{"compound": "Co3Ir", "space_group": "Pm-3m", "method": "r²SCAN", "electronic density of states near the Fermi level (within about 0.4 eV) [states/eV per atom]": 0.849, "near-EF spin polarization [%]": -54.65, "maximum spin magnetic moment on a single atom [Bohr magnetons]": 2.083}
{"compound": "B4N3P", "space_group": "R-3m, No. 166", "method": "PBE+D3", "remark": "doubtful", "harmonic average of the effective mass of holes over crystal directions [m0]": 1.039}
{"compound": "Hf4C3N", "space_group": "R-3m, No. 166", "method": "GGA-PBEsol", "electronic density of states near the Fermi level (within about 0.2 eV) [states/eV per atom]": 0.152}
{"compound": "alpha-trisilicon tetranitride", "system": "neutral N vacancy (site 4 of 4), N-rich environment, 28 atoms per supercell", "method": "BLYP", "remark": "doubtful: it includes the strain energy of another functional's geometry", "ΔEf [eV]": 5.58}
{"compound": "InS", "space_group": "C2/m", "system": "sheet, 1 layer", "method": "HSE06@PBE", "ionization potential [eV]": 6.22}
{"compound": "Ga5In3Te3Se5", "space_group": "P3m1, No. 156", "system": "neutral Se vacancy (site 1 of 5), 48-atom cell, chemical potentials of the pure elements", "method": "PET-MAD-S 1.6+D3(BJ) (machine-learned potential)", "ΔEf [eV]": 3.59}
{"compound": "Al3Cu4", "space_group": "R-3m, No. 166", "system": "(11-20) slab, thickness t = 6.7 Å", "method": "GGA-PBEsol", "work function φ [eV]": 4.35}
{"compound": "tetragonal zirconium oxide", "system": "(100) slab, thickness t = 9.0 Å", "measured": "ZrO2 (phase not stated): electron affinity = 2.07 eV", "method": "GGA-PBEsol", "CBM depth below vacuum [eV]": 2.12}
{"compound": "A-type yttrium(III) oxide", "space_group": "P-3m1, No. 164", "system": "(0001) slab, thickness t = 17.7 Å", "method": "HSE06@PBE", "ionization potential [eV]": 7.51}
{"compound": "WNbS2Se2", "space_group": "P-6m2, No. 187", "system": "Ta-for-Nb substitution, substituted fraction x = 1/4", "method": "PBE+D3(BJ)", "a-axis lattice constant [Å]": 3.277, "unit-cell edge length c [Å]": 12.40, "average of the 6 shortest interatomic distances from the doping site [Å]": 2.565, "relative variation of the volume per atom [%]": 0.141}
{"compound": "ordered Cd0.5Zn0.5Se", "space_group": "R3m, No. 160", "system": "(11-20) slab, thickness t = 8.4 Å", "method": "HSE06@PBE", "ionization potential [eV]": 6.36}
{"compound": "Al3PAsSb", "space_group": "Imm2, No. 44", "method": "PBE+D3(BJ)", "calculated minimum direct energy gap [eV]": 1.145}